According to r2SCAN, an In atom (bonded to 5 O at 2.09 to 2.27 Å) in amorphous In-Zn-O with In:Zn = 1:1 (no defects, quench #5) (remark: such values missed their lab check, which had only other elements; a learned potential made the glass) has a ¹¹⁵In C_Q of -270 MHz and a quadrupolar asymmetry of 0.75. At the r2SCAN level, an In atom (bonded to 7 O at 2.13 to 2.43 Å) in amorphous In-Ga-O with In:Ga = 2:1 (no defects, quench #3) (remark: such values missed their lab check, which had only other elements; a learned potential made the glass) shows a ¹¹⁵In C_Q of -150 MHz and a quadrupolar asymmetry of 0.86.